Compound & Symmetry & Case & Functional & Remark & Result \\
\hline
BAs (F-43m) with Mg on 6.25% of the B sites (2.3×10²¹ cm⁻³) & - & periodic array of neutral dopants, at the undoped r2SCAN lattice, no spin-orbit coupling & TASK on r2SCAN geometries & not checked against measurements & depth of the Fermi level below the VBM (pristine host, same hole density, compensating jellium) 0.667 eV \\
monoclinic HfO$_2$ & - & H in an interstitial position neighboring W substituting for Hf (H$_\text{i}$–W$_\text{Hf}$), total spin moment of 1 μB in the 0 charge state and 2 μB in the -1 charge state & r²SCAN & the host also self-traps holes; such values missed their lab check & full width at half maximum of the emission band at 0 K for hole capture at charge -1 0.51 eV \\
reaction H$_2$* → 2 H* on Si-terminated NiSi$_2$(111) precovered with 13.0 Ni per nm² & - & 1.15 nm² of surface per periodic cell & RPBE//rev-vdW-DF2 & - & activation energy (E$_a$) relative to the adsorbed reactant state 0.52 eV; reverse activation energy relative to the separately adsorbed products 0.17 eV; transition-state energy relative to the gas-phase reactant 0.22 eV \\
aqueous [WOF$_3$(OH)$_2$]²⁻ ion & - & octahedral coordination, spin doublet & ωB97M-V/SMD//B3LYP-D4 with no outer waters & - & HOMO eigenvalue -7.032 eV; lowest unoccupied MO energy (orbital may be spatially diffuse) 1.032 eV; solvation energy ΔE$_{solv}$ in implicit solvent -903.3 kJ/mol; dipole moment about the center of mass 5.94 D \\
cubic Fe & Im$\bar{3}$m & B–vacancy complex, FM, B coordinated by 14 Fe & r2SCAN on rescaled RPBE geometries & not checked against measurements; this functional tends to overestimate metals' moments & binding energy of interstitial boron to the vacancy excluding ZPE (positive for attraction) 2.04 eV; energy released on trapping interstitial boron at the vacancy (positive if exothermic, with RPBE zero-point correction) 2.13 eV \\
migration of atomic carbon out toward the stepped (211) face of rhodium & - & 1.4 C nm⁻², initial state: lowest-energy site 2.15–4.3 Å deep, final state: lowest-energy site ≤ 2.15 Å deep & BEEF-vdW on rescaled rev-vdW-DF2 geometries & the same calculation in rev-vdW-DF2 missed its lab check & overall barrier height excluding zero-point energy 1.47 eV \\
reaction Sc(cyclo[C(CH2)CHCHCHCH])(MeCp)2* → Sc(MeCp)2* + cyclo[C(CH2)CHCHCHCH]* on Al/Sc-terminated Al3Sc(111) & - & - & harmonic transition-state theory on RPBE//rev-vdW-DF2 & a bond is so stretched that an adsorbate may be little more than its pieces; an adsorbate's ring lies on the surface, and has nearly left its metal; the surface itself rearranges & log10(k$_f$/s⁻¹) at 200 °C 11.8; log10(k$_f$/s⁻¹) at 300 °C 12.0; log10(k$_f$/s⁻¹) at 400 °C 12.1 \\
ligand-exchange equilibrium [Ce(H$_2$O)$_8$]³⁺ + C$_3$H$_6$NO$_3$⁻ ⇄ [Ce(C$_3$H$_6$NO$_3$)(H$_2$O)$_6$]²⁺ + 2 H$_2$O in aqueous medium & - & ligand, in any protonation state: L-serinate & PBE0-D3(BJ)/SMD//B3LYP-D4 with 12 explicit outer waters & the same calculation in ωB97M-V/SMD missed its lab check; the method's mean absolute error on like measurements is 3.3 log units & log K for binding at 25 °C 7.1 \\
initially unpassivated iridium (100) surface with sulfur adsorbed to an areal density of 10.2 atoms/nm² & - & removal of one surface atom as Ir(g), simulation cell with a 1.18 nm² cross-section parallel to the surface & RPBE//r2SCAN+rVV10 & not checked against measurements; an upper bound & lowest-energy removal cost among the sites examined, any ligands taken off the surface 7.13 eV \\
reaction ScCp3(g) + 5/2 SiH2Cl2(g) → ScSi(s) + 3 CpH(g) + 3/2 SiHCl3(g) + 1/2 HCl(g) & - & - & r2SCAN+rVV10//rev-vdW-DF2 & this method missed its lab check, putting depositions too far uphill & reaction energy (electronic) 2.03 eV; Gibbs free energy change at 200 °C for gaseous reactants and products each at 1 bar 1.02 eV; Gibbs free energy change at 300 °C for gaseous reactants and products each at 1 bar 0.79 eV; Gibbs free energy change at 400 °C for gaseous reactants and products each at 1 bar 0.58 eV \\
bixbyite In2O3 & Ia-3 & Mn on In's site, C2-symmetric In site, charge +2, 2 unpaired electrons & GGA-PBEsol & - & d_Mn–O (4 nearest O) 1.84 Å; Mn–O bond-stretching force constant (4 nearest O neighbours) 5.7 eV/Å²; Mn–O distance (5th to 6th nearest O atoms) 2.10 Å; Mn–O stretching force constant for the 5th to 6th nearest O atoms 0.2 eV/Å² \\
gas-phase dissociative electron attachment e⁻ + AsCl2(OiPr) → AsCl(OiPr) + Cl⁻ & - & - & ωB97M-V//ωB97X-D3(BJ) & not checked against measurements & E$_{th}$ (thermochemical, 0 K) -0.18 eV \\
reactant complex of the gas-phase abstraction Pt(MeCp)(CH3)3 + O → Pt(MeCp)(CH2)(CH3)2 + OH & - & triplet electronic state & ωB97X-D3(BJ) & - & C-H bond length (bond that breaks during the reaction) 1.10 Å; Mayer bond order (MBO) of the C–H bond cleaved during the reaction 0.94; oxygen–hydrogen distance for the bond that the reaction forms 2.41 Å; Mayer bond index of the O-H bond that the reaction creates 0.00 \\
uncovered (10$\bar{1}$0) surface of hexagonal wurtzite-type ZnO & - & ordered monolayer of the phosphonic acid C12H27O3P (R-PO(OH)2 → RPO3H* + H*, R = dodecyl, H* on a surface anion), areal density 2.98 nm⁻², 1-molecule supercell & optB88-vdW on rev-vdW-DF2 geometries & this kind of calculation missed its lab check; such changes were mostly too negative & vacuum level shift ΔE$_{vac}$ on coating, excluding band bending -0.61 eV \\
amorphous In-Ga-Zn oxide (In:Ga:Zn = 10:1:1) & - & O atom (bonded to 4 In; 3.37 Å from the defect) at an O vacancy holding two H (charge +2; as one H on metal and a hydroxyl; the missing O was bonded to 3 In and 1 Ga; nearest metals Ga at 1.8 Å, In at 2.2 Å, In at 2.5 Å, In at 2.8 Å and In at 3.6 Å) & HSE06 on r2SCAN geometries & such values missed their lab check; a learned potential made the glass; includes a lasting rearrangement of the glass & ¹⁷O C_Q 0.53 MHz \\
diffusion of C within the plane of the Σ3 (112)/[1$\bar{1}$0] symmetric tilt GB of FCC Cu & - & - & GGA-PBEsol & the same calculation in r2SCAN missed its lab check & energy barrier for interstitial carbon migration parallel to [1$\bar{1}$0] 0.59 eV; energy barrier for interstitial carbon migration parallel to [11$\bar{1}$] 1.39 eV \\
Si–O cleavage reaction Si(OSiH$_3$)(CH$_3$)$_2$–OSiH$_3$ + 2 HF in water (cluster model of low-k OSG) & - & 3 more waters included explicitly, 1 mol dm⁻³ etchant with its components already associated, proceeds directly with no adduct & ωB97M-V/SMD//B3LYP-D4 & this method missed its lab check; the change with temperature is unreliable & free energy of activation ΔG$_{act}$ (80 °C, max. rise from reactants or any prior minimum) 88.7 kJ/mol; per-bond log10 TST rate (rate in s⁻¹) for 1 M preassociated etchant at T = 80 °C -0.3 \\
one He atom on free-standing graphene with a trivacancy & - & at the transition state for passing through & RPBE-D3(0) on r2SCAN+rVV10 geometries & the spin state depends on the k-mesh & net spin magnetisation 1 μ_B \\
zinc-blende Si$_{0.5}$Ge$_{0.5}$ & - & Hg substituting for Si (Hg$_\text{Si}$), an ordered alloy, charge 0, spin 1, about C3v symmetry, nucleus: Si with 4 Ge at 2.40 Å, 5.97 Å from the atom with the most spin, mean of 6 alike & r2SCAN on HSE06 geometries & the ground state is unsure & net spin within the atom's Voronoi cell 0.018 electrons \\
tetragonal BaTiO3 & P4mm & As on O's site, on the 1b site with 2 Ti neighbours at a mean 2.05 Å & r2SCAN with HSE06 band edges & the perfect host is probably unstable at 0 K; an unsure finite-size correction; the host's gap is unsure; this method missed its lab check & E(7+/5+) - E$_{VBM}$ 0.95 eV; E$_{CBM}$ - E(7+/5+) 2.36 eV \\
B on Ru's site in amorphous Ru46W28N26 & - & mean over sites & r²SCAN & a learned potential made the glass & QTAIM charge of B 0.71 e; Bader volume of B 6.3 Å³; magnetic moment of B 0 μ_B; distance between B and the closest atom 1.45 Å \\
InAl3As4 & P-43m & W on Al's site, an ordered alloy & r²SCAN & - & d$_{NN}$(W–As) at q = +2 2.45 Å; tungsten displacement from the lattice site in the +2 charge state 0.01 Å; d$_{NN}$(W–As) at q = +1 2.48 Å; tungsten displacement from the lattice site in the +1 charge state 0.01 Å; d$_{NN}$(W–As) at q = 0 2.51 Å; tungsten displacement from the lattice site in the 0 charge state 0.02 Å \\
A-La$_2$O$_3$ & - & Y substituting for La neighboring Y substituting for La (Y$_\text{La}$–Y$_\text{La}$), most stable geometry for each charge state & DD-r2SCAN & not checked against measurements & lowest principal elastic dipole moment at charge 0 (positive sign: defect expands the lattice) -13.4 eV; median of the three elastic dipole tensor eigenvalues for the defect with charge 0 (positive when the crystal tends to expand) -13.4 eV; P$_1$ in the 0 charge state (elastic dipole principal values ordered P$_1$ ≥ P$_2$ ≥ P$_3$, positive for dilatation of the crystal) -9.2 eV \\
gas-phase ion-pair formation e⁻ + Zr(NHtBu)(OMe)3 → Zr(OMe)3⁻ + NHtBu⁺ (rearranged) + e⁻ & - & - & r2SCAN-D4//ωB97X-D3(BJ) & not checked against measurements & E$_{th}$ (thermochemical, 0 K) 8.64 eV \\
bare tungsten (110) substrate & - & band of the C-C stretch of CH3 bonded to C (mixed with the rock of CH3 bonded to C; skeletal bend at S bonded to C and three W; one mode per cell) at the reacting site after the step EtSH → SEt* + H* (EtSH dissociates at a bond to H), cell covering 1.1 square nanometres & rev-vdW-DF2 & such values missed their lab check in r2SCAN+rVV10; the product may have lower forms & harmonic vibrational frequency 1032 cm-1 \\
surface reaction HfBr$_3$(a) → HfBr$_2$(a) + Br(a) on the Si termination of HfSi(210) (unit cell axes b < c < a) & - & - & optB88-vdW//rev-vdW-DF2 & this method puts whole depositions too far uphill & reaction energy relative to isolated adsorbed species, without coadsorbate interactions 0.50 eV \\
amorphous In-Ga-Zn oxide (In:Ga:Zn = 2:1:2) & - & In atom (bonded to 5 O and 1 H; to 5 O without the defect; 1.96 Å from the defect) at an O vacancy with one H 3.5 Å away (charge -1; as H on metal; the missing O was bonded to 2 In and 1 Zn; the metals nearest to the vacant site are In at 1.6 Å, Zn at 1.7 Å, Zn at 1.8 Å, In at 3.6 Å and Zn at 4.0 Å) & r²SCAN & such values missed their lab check, which had only other elements; a learned potential made the glass; metals trap two of the electrons, and in HSE06 such forms are almost never as stable as charge +1 & ¹¹⁵In NQCC (C_Q) -118 MHz; EFG tensor asymmetry 0.15 \\
c-BN & - & N vacancy neighboring Be substituting for B (V$_\text{N}$–Be$_\text{B}$), most stable geometry for each charge state & HSE06 & not checked against measurements & shift of the defect formation energy on -1.5% hydrostatic volume change, q = +2, Fermi level pinned at the valence band maximum 230 meV; shift of the defect formation energy on +1.5% hydrostatic volume change, q = +2, Fermi level pinned at the valence band maximum -235 meV; change in defect formation energy at -2% biaxial strain in the (001) plane, most favorable orientation, charge state +2, Fermi level at the VBM 613 meV; change in defect formation energy at +2% biaxial strain in the (001) plane, most favorable orientation, charge state +2, Fermi level at the VBM -190 meV; formation energy at -1% strain under [110] uniaxial stress relative to the unstrained crystal, charge state +2, energetically most favourable orientation, Fermi level at the valence band maximum 182 meV; formation energy at +1% strain under [110] uniaxial stress relative to the unstrained crystal, charge state +2, energetically most favourable orientation, Fermi level at the valence band maximum -75 meV \\
β-Si3N4(0001) with 6.0 NH2 and 6.0 NH per nm² & - & band of the rock of CH3 bonded to Si (mixed with the bend of NH bonded to two Si; the 3rd highest in wavenumber of 3 such; one mode per cell) at the reacting site after the step N-H* + SiMe3Cl → N-SiMe3* + HCl, 1.5 nm² cell & GGA-PBEsol & such values missed their lab check in r2SCAN+rVV10; the product may have lower forms; less sure, as it couples to atoms that were held & harmonic vibrational frequency 642 cm-1 \\
the reaction Mo(PhEt)2* → Mo(PhEt)* + PhEt* on Mo(321) precovered with 0.6 PhEt per nm² & - & 1.67 nm² cell, PhEt: ethylbenzene & rev-vdW-DF2 & this method missed its lab check on clean surfaces' barriers; any barrier to entering the layer is left out & transition-state energy relative to the gas-phase reactant -5.15 eV \\
adsorbate-free TiN(100) & - & etch step *NH2 + *NH → *N + NH3(g) (NH3 forming from NH2 and a neighbouring NH; once the site has reacted with 3 HBr), simulation cell with a 1.16 nm² cross-section parallel to the surface & r2SCAN+rVV10 & the reference surface relaxed to a lower form; the saddle covers only a later part of the step & nitrogen-hydrogen distance in the transition-state geometry, for the bond that forms 1.52 Å; nitrogen-hydrogen distance in the transition-state geometry, for the bond that breaks 1.16 Å; N-Ti distance at the transition state, a bond that the reaction breaks, shorter of two 2.06 Å; N-Ti interatomic distance at the saddle point, longer of two bonds the reaction breaks 3.84 Å; ω$_{imag}$ at the TS, lower bound on its absolute value 645 cm-1 \\
hydroxylated α-Al2O3(0001), with 15.3 bridging OH per nm² & - & band of the bend of OH bonded to two Al (mixed with the rock of CH3 bonded to Si; the 3rd highest in wavenumber of 3 such; 3 modes per cell) at the reacting site before the step O-SiMe3* + AlMe3 → O-AlMe2* + SiMe4 (earlier: SiMe3(NMe2) binds at O-H and loses NMe2 as HNMe2), 1.4 nm² cell & GGA-PBEsol & such values missed their lab check in r2SCAN+rVV10 & intensity-weighted mean harmonic frequency 803 cm-1 \\